Simulation summary

Au3 In2 Mg1 in P-3m1 by HSE -> mean density of states in a window of roughly ±0.2 eV centred on E$_F$ 0.264 states/eV per atom
Nb2 Ni1 in I4/mcm by rVV10 -> atomic volume 16.0 Å³ per atom